r2SCAN meta-GGA run on Ge2N5TiZr [Cmcm] finished: volume per atom = 10.2 Å^3/atom